At the ωB97M-V//ωB97X-D3(BJ) level, gaseous Rh(CH3O)2F4 (remark: the doublet is spin-contaminated, so the true gap may be twice this) shows an energy of the doublet relative to the quartet of 3.6 kJ/mol.